Calculated properties

[r2SCAN] Cu6TaNbS8 [P-4m2]: shortest Nb–S bond length = 2.31 Å, shortest Ta–S bond length = 2.31 Å, shortest Cu–S bond length = 2.35 Å